Compound & Space group & Case & Functional & Remark & Surface energy [J/m2] \\
\hline
Pt$_3$Pd(0001) & P6$_3$/mmc & 7.0 Å film & GGA-PBEsol & - & 1.6 \\
Pb2SnSSe2 & Imm2 & (100) surface, 8.5 Å film & HSE & - & 0.2 \\
Mg$_6$Ga$_2$N(111) & Fm-3m & 9.9 Å film & MS-PBEl & doubtful: it includes the strain energy of another functional's geometry & 0.7 \\
(1 0 0) Ag2 Cu1 Se4 Sn1 surface & I-4 & slab thickness = 14.7 Å & HSE & doubtful: it includes the strain energy of another functional's geometry & 0.4 \\
TaSi$_2$C$_3$(110) & Cmc2$_1$ & 14.8 Å film & r²SCAN+rVV10 & - & 2.7 \\
CsRbHCl(11-20) & R3m & 4.5 Å film & HSE & - & 0.2 \\
Sc$_4$GeS$_3$(100) & I4/mmm & 7.8 Å film & GGA-PBEsol & - & 0.7 \\
Hf$_4$GaAsN$_2$(11-20) & P-6m2 & 6.6 Å film & r²SCAN+SOC & doubtful: it includes the strain energy of another functional's geometry & 1.8 \\